DFT results

Calculations on Ag at the Σ13 (431)[-111] symmetric tilt grain boundary in bcc Mo (substituting for Mo 1.7 Å from the boundary plane, one solute atom per 1.01 nm²) with DFT (r2SCAN) (remark: this method missed its lab check) yield a dopant or impurity segregation energy, bulk Mo substitutional site as zero (negative if trapped) of -0.40 eV.